| Formula | Case | Functional | Remark | Result |
|---|---|---|---|---|
| adlayer of acac on Si-terminated MnP-type RhSi(011) (axes b < a < c) | 1.58 nm² cell, acac: acetylacetonate | RPBE//rev-vdW-DF2 | not checked against measurements | mean formation energy per adsorbate (0.6 per nm², against CH4(g), H2O(g) and H2(g)) 5.53 eV; mean formation energy per adsorbate (1.3 per nm², against CH4(g), H2O(g) and H2(g)) 5.83 eV; mean formation energy per adsorbate (1.9 per nm², against CH4(g), H2O(g) and H2(g)) 5.86 eV; mean formation energy per adsorbate (2.5 per nm², against CH4(g), H2O(g) and H2(g)) 5.96 eV; mean formation energy per adsorbate (3.2 per nm², against CH4(g), H2O(g) and H2(g)) 6.22 eV |
| an adlayer of EtCp on Ru(0001) | 1.02 nm² cell | RPBE//rev-vdW-DF2 | not checked against measurements | mean formation energy per adsorbate (1.0 per nm², against CH4(g) and H2(g)) 7.29 eV; mean formation energy per adsorbate (2.0 per nm², against CH4(g) and H2(g)) 7.37 eV; mean formation energy per adsorbate (2.9 per nm², against CH4(g) and H2(g)) 7.84 eV; mean formation energy per adsorbate (3.9 per nm², against CH4(g) and H2(g)) 8.51 eV |
| CHC adlayer on the Ni/Si-terminated NiSi(111) surface | periodic surface cell of 1.16 square nanometres | RPBE//rev-vdW-DF2 | not checked against measurements; the surface itself rearranges; at best metastable in rev-vdW-DF2 | mean formation energy per adsorbate (8.6 per nm², against CH4(g) and H2(g)) 4.16 eV |
| Al$_3$Ti(110)-Al surface carrying an atomic O adlayer | periodic surface cell of 1.4 square nanometres | optB88-vdW//rev-vdW-DF2 | not checked against measurements; the surface itself rearranges | mean formation energy per adsorbate (19.3 per nm², against O2(g)) -4.60 eV |
| CN/NiSi$_2$(111) adlayer system with Si termination | periodic surface cell of 1.15 square nanometres | optB88-vdW//rev-vdW-DF2 | not checked against measurements | mean formation energy per adsorbate (0.9 per nm², against CH4(g), NH3(g) and H2(g)) 2.41 eV; mean formation energy per adsorbate (3.5 per nm², against CH4(g), NH3(g) and H2(g)) 2.55 eV; mean formation energy per adsorbate (5.2 per nm², against CH4(g), NH3(g) and H2(g)) 2.61 eV; mean formation energy per adsorbate (7.8 per nm², against CH4(g), NH3(g) and H2(g)) 2.68 eV |
| CH$_3$O overlayer on Cu(111) | periodic surface cell of 0.9 square nanometres | optB88-vdW//rev-vdW-DF2 | a forced packing, past saturation | mean formation energy per adsorbate (12.2 per nm², against CH4(g), H2O(g) and H2(g)) 1.75 eV |
| CN adlayer on the Al/Ni-terminated NiAl(110) surface | periodic surface cell of 0.94 square nanometres | r2SCAN+rVV10//rev-vdW-DF2 | not checked against measurements; may be far too high, as forms that rebuild the surface were set aside | mean formation energy per adsorbate (12.8 per nm², against CH4(g), NH3(g) and H2(g)) 3.53 eV |
| Al$_3$Ta(110)-Al surface carrying an atomic C adlayer | periodic surface cell of 1.4 square nanometres | optB88-vdW//rev-vdW-DF2 | not checked against measurements; the surface itself rearranges; lies above a mixture of thinner and denser layers in rev-vdW-DF2 | mean formation energy per adsorbate (2.2 per nm², against CH4(g) and H2(g)) 2.37 eV; mean formation energy per adsorbate (4.3 per nm², against CH4(g) and H2(g)) 2.21 eV; mean formation energy per adsorbate (6.5 per nm², against CH4(g) and H2(g)) 2.08 eV; mean formation energy per adsorbate (8.6 per nm², against CH4(g) and H2(g)) 2.00 eV |
| CH overlayer on Ir(111) | periodic surface cell of 1.03 square nanometres | r2SCAN+rVV10//rev-vdW-DF2 | - | mean formation energy per adsorbate (13.6 per nm², against CH4(g) and H2(g)) 1.06 eV; mean formation energy per adsorbate (15.5 per nm², against CH4(g) and H2(g)) 1.21 eV |
| adlayer of TiCp on Si-terminated C49-TiSi2(021) (axes a < c < b) | periodic surface cell of 1.36 square nanometres | RPBE//rev-vdW-DF2 | not checked against measurements; lies above a mixture of thinner and denser layers in rev-vdW-DF2 | mean formation energy per adsorbate (3.7 per nm², against Ti(s), CH4(g) and H2(g)) 5.43 eV |
| atomic C adlayer on N/Ti-terminated TiN(100) | periodic surface cell of 1.07 square nanometres | r2SCAN+rVV10//rev-vdW-DF2 | not checked against measurements | mean formation energy per adsorbate (0.9 per nm², against CH4(g) and H2(g)) 3.34 eV; mean formation energy per adsorbate (3.7 per nm², against CH4(g) and H2(g)) 3.36 eV |
| NH/TaSi$_2$(10$\bar{1}$2) adlayer system with Si termination | periodic surface cell of 1.53 square nanometres | rev-vdW-DF2 | not checked against measurements; the surface itself rearranges | mean formation energy per adsorbate (2.0 per nm², against NH3(g) and H2(g)) -1.03 eV; mean formation energy per adsorbate (3.9 per nm², against NH3(g) and H2(g)) -0.92 eV; mean formation energy per adsorbate (5.9 per nm², against NH3(g) and H2(g)) -0.81 eV; mean formation energy per adsorbate (9.8 per nm², against NH3(g) and H2(g)) -0.66 eV; mean formation energy per adsorbate (11.8 per nm², against NH3(g) and H2(g)) -0.63 eV; mean formation energy per adsorbate (13.8 per nm², against NH3(g) and H2(g)) -0.53 eV |
| N-terminated (10$\bar{1}$1) surface of ε-phase TaN with a layer of adsorbed O atoms | periodic surface cell of 1.12 square nanometres | RPBE//rev-vdW-DF2 | not checked against measurements; the surface itself rearranges; the thin slab's top layer has slid | mean formation energy per adsorbate (12.5 per nm², against O2(g)) -3.04 eV |
| an adlayer of OH on Al-terminated θ-CuAl2(001) | 1.46 nm² cell | optB88-vdW//rev-vdW-DF2 | not checked against measurements; the surface itself rearranges; may be far too high, as forms that rebuild the surface were set aside | mean formation energy per adsorbate (13.7 per nm², against H2O(g) and H2(g)) -1.69 eV; mean formation energy per adsorbate (15.1 per nm², against H2O(g) and H2(g)) -1.64 eV |
| adsorbed CH$_3$C on Si-terminated IrSi(011), with lattice axes ordered b < a < c | periodic surface cell of 1.57 square nanometres | rev-vdW-DF2 | not checked against measurements | mean formation energy per adsorbate (0.6 per nm², against CH4(g) and H2(g)) 2.14 eV; mean formation energy per adsorbate (2.5 per nm², against CH4(g) and H2(g)) 2.13 eV |
| atomic O adlayer on Co/Si-terminated CoSi$_2$(110) | periodic surface cell of 1.21 square nanometres | r2SCAN+rVV10//rev-vdW-DF2 | not checked against measurements; the surface itself rearranges; at best metastable in rev-vdW-DF2; lies above a mixture of thinner and denser layers in rev-vdW-DF2; the program warned about an electronic state; may be far too high, as forms that rebuild the surface were set aside | mean formation energy per adsorbate (18.1 per nm², against O2(g)) -3.48 eV |